First-principles data

Al0.6875Ga0.3125N/Al0.125Ga0.875N on AlN(0001) / HSE06 + spin-orbit coupling (remark: this method failed a lab check: barrier for holes) / hole barrier from the first layer into the second: -0.494 eV